{"formula": "BaSrHfTiO6", "sg": "F-43m", "case": "-1.6% biaxial strain in the (001) plane", "xc": "DFT-PBEsol", "calculated smallest direct gap [eV]": 2.430}
{"formula": "AuInCl4", "sg": "#12", "case": "pressure: 1 GPa", "xc": "GW (G0W0 from PBE)", "calculated smallest direct gap [eV]": 2.502}
{"formula": "CuI", "case": "nanosheet, uniaxial ΔL/L0 = -1.5% along the in-plane direction orthogonal to a shortest lattice vector", "xc": "GFN1-xTB (tight binding)", "calculated smallest direct gap [eV]": 5.239}
{"formula": "ZnSn5O6", "case": "nanosheet", "xc": "HSE06@PBE", "calculated smallest direct gap [eV]": 3.525}